crystal & symmetry & system & theory & remark & result \\
\hline
amorphous Ga-Zn-O with Ga:Zn = 1:1 & - & O atom (bonded to 3 Ga; 3.57 Å from the defect) at interstitial H (charge +1; as a hydroxyl; nearest metals Ga at 2.3 Å, Zn at 2.3 Å, Ga at 2.4 Å, Ga at 2.6 Å and Zn at 2.8 Å) & HSE06 on r²SCAN geometries & such values missed their lab check; a learned potential made the glass & quadrupole coupling C_Q of ¹⁷O 6.14 MHz \\
splitting of the Si–O linkage of Si(NHSiH3)(OSiH3)(OH)-OSiH3 (a molecular model of silicon oxynitride) by the F⁻ anion in aqueous media & - & 3 extra explicit H2O, [etchant] = 1 M, associative pathway & B3LYP-D4/C-PCM & this method missed its lab check & Gibbs energy rise at 25 °C (between the two points that set ωB97M-V's barrier) 79.0 kJ/mol \\
gas-phase dissociative electron attachment e⁻ + AlCp → Al + Cp⁻ & - & - & PBE0-D3(BJ)//ωB97X-D3(BJ) & not checked against measurements & thermochemical threshold energy at 0 K 2.24 eV \\
H2O adsorbed on bare Ru(10-10) & - & coverage 1.09 per nm², intact & rev-vdW-DF2 & the same calculation in r2SCAN+rVV10 missed its lab check & adsorption energy (negative if bound) -0.71 eV \\
gas-phase EI fragmentation SnOBr2 + e⁻ → [SnBr2]⁺ + O + 2e⁻ & - & - & PBE0-D3(BJ)//ωB97X-D3(BJ) & not checked against measurements & thermochemical threshold energy at 0 K 11.66 eV \\
SrHfO3 in the perovskite structure with 1 Nb and 1 N substituting for Hf and O, respectively, per 8 f.u. & - & lowest-energy configuration found, zero stress, space group P1, pseudocubic axes with a ≤ b ≤ c & PBEsol on r²SCAN+rVV10 geometries & not checked against measurements & mean Born effective charge of Sr along a 2.48 e; mean Born effective charge of Sr along b 2.53 e; mean Born effective charge of Sr along c 2.52 e; mean Born effective charge of Hf along a 5.83 e; mean Born effective charge of Hf along b 5.81 e; mean Born effective charge of Hf along c 5.87 e \\
phosphosilicate glass with one P to eight Si (modelled as Si32P4O74) & - & reaction P-O + HF → P-F + H-O of one molecule with one P-O bond, at one 1.56 Å bond picked as typical, with the attacked P bonded to 4 O, and the leaving O to 1 P and 1 Si at an angle of 143° to the bond & rev-vdW-DF2 on r²SCAN+rVV10 geometries & barely checked against measurements; the glass is a bond-switching model; other bonds change too; probably about 0.2 eV too low, to judge by coupled cluster on molecules; the highest of 3 saddles; the H passes by way of another atom; a higher saddle may lie on the way & transition-state energy (relative to the free gas and the empty glass) 0.87 eV; activation barrier (from the molecule's lowest state beside the bond) 1.41 eV \\
HfO2 & P21/c & baddeleyite form, lattice parameters a < b < c, monoclinic angle β = 100°, under (011)[100] shear stress only & RPBE & - & true shear stress (at 9.2% shear strain) 6.33 GPa; true shear stress (at 9.6% shear strain) 6.16 GPa \\
the reaction SiFI3* → SiFI2* + I* on Si-terminated IrSi(011) (axes b < a < c) & - & - & r²SCAN+rVV10//rev-vdW-DF2 & the same calculation in rev-vdW-DF2 missed its lab check; no saddle, as the path falls straight to the products; the top lies below the separated reactants or products & energy of the proposed path's top above the adsorbed reactant -0.04 eV; energy of the proposed path's top relative to the gas-phase reactant -0.94 eV \\
SiC & P63mc & Pb_Si substitutional defect at a (0001) double Shockley SF (DSSF) with (6,2) stacking, polytype 4H, Zhdanov numbers along the outward normal of the Si face, net charge 0 & PBEsol on rescaled r²SCAN geometries (VASP) & not checked against measurements & segregation energy (on the site nearest the fault plane, negative if bound, from the bulk's hexagonal site) 0.038 eV; segregation energy (on the lowest site near the fault, negative if bound, from the bulk's hexagonal site) 0.037 eV \\
Pt(MeCp)Me3 adsorbed on Si(100)-(2×1), with one OH and one H on each dimer, and every OH on the same side of the row & - & intact molecule, surface coverage 0.85 nm^-2 & ωB97M-V//r²SCAN+rVV10 & not checked against measurements & adsorption energy (negative if bound) -0.72 eV \\
gas-phase reaction HCl + Si(NH2)4 → NH3 + SiCl(NH2)3 & - & second reactant: a molecular model of an amino group; surface modeled: silicon nitride & transition-state theory with Eckart tunneling on ωB97M-V//ωB97X-D3(BJ) & not checked against measurements; overstated, as the saddle lies below the reactants & log10 of the rate constant in cm³ molecule⁻¹ s⁻¹ (100 °C, high-pressure limit) -11.2; log10 of the rate constant in cm³ molecule⁻¹ s⁻¹ (200 °C, high-pressure limit) -11.6; log10 of the rate constant in cm³ molecule⁻¹ s⁻¹ (300 °C, high-pressure limit) -11.8; log10 of the rate constant in cm³ molecule⁻¹ s⁻¹ (400 °C, high-pressure limit) -12.0 \\